DFT results

vdW-DF3-opt2 run on cubic Ta6InSn (Pm-3) (remark: doubtful: the cell and its end members may not have kept one structure) finished: ΔE_mix vs. Pm-3n Ta3Sn and Pm-3n Ta3In = 4.827 meV atom⁻¹